Within PBE+rVV10L, PtZnZr4 [#12] (remark: doubtful: it includes the strain energy of another functional's geometry) is found to have a heat of formation of -0.43 eV/atom.

Within DFT-r2SCAN, 15R-CSi [#160] ((0001) biaxial strain, ε_∥ = +1%, ε_⊥ = 0) (remark: without LO-TO splitting) is found to have a highest optical phonon frequency at Γ of 933 cm⁻¹. In experiments on unstrained CSi (15R, R3m), the highest zone-centre phonon is 965 cm⁻¹ (Raman).